DFT results

niobium nitride (NbN) [P-6m2, No. 187], Ca atom occupying a Nb lattice site (Ca_Nb) | PBEsol on r²SCAN geometries (remark: not checked against measurements; a structure wasn't relaxed in its final electronic state) | solution energy of Ca relative to bulk Ca and bulk Nb: 2.49 eV
Al(N(CH3)2)2(acac) adsorbed on Al-terminated NiAl(100), acac: acetylacetonate | rev-vdW-DF2 (remark: this method missed its lab check) | ΔE_ads (negative for stable adsorption): -4.11 eV | formation energy referenced to solid Al and gas-phase CH₄, H₂O, NH₃ and H₂: 2.69 eV
interstitially incorporated Co in amorphous La₂Hf₂O₇, charge +1, Fermi level at mid-gap, mean over cells' lowest sites | DFT (r2SCAN) (remark: not checked against measurements; a learned potential made the glass; the glass settled further in some cells) | insertion energy relative to bulk Co: 1.19 eV | solution energy relative to a free Co atom: -3.43 eV
hexagonal La2O3 [P-3m1], Fe on La's site, net spin 5 μB at charge 0 and 4 μB at charge -1 | DD-r²SCAN (remark: such values missed their lab check) | lattice relaxation energy in charge state 0, starting from the relaxed structure of charge state -1: 1.88 eV | lattice relaxation energy in charge state -1, starting from the relaxed structure of charge state 0: 1.35 eV